amorphous WO3 with 4.1 OH per nm² (a model of tungsten's native oxide) versus amorphous SiO2 with 4.1 OH per nm², initial uptake of HfCl4 after the inhibitor bis(dimethylamino)dimethylsilane (100 Pa; a layer with a one-molecule gap in each cell wherever it stays), precursor at 10 Pa / transition-state theory on optB88-vdW//r²SCAN+rVV10 (no better than guessing on published processes) (remark: r2SCAN+rVV10 missed its lab check on sticking probabilities; first steps on ideal surfaces, not a film's selectivity; one patch of a glass that a learned potential made; the slab has a lower form; this approach missed its lab check on selectivity; uptake on SiO2 may be too high; uptake on oxidised W may be too high) / log10 of the uptake rate on oxidised W over that on SiO2 (150 °C): 0.1 / log10 of the uptake rate on oxidised W over that on SiO2 (250 °C): 0.5 / log10 of the uptake rate on oxidised W over that on SiO2 (350 °C): 1.0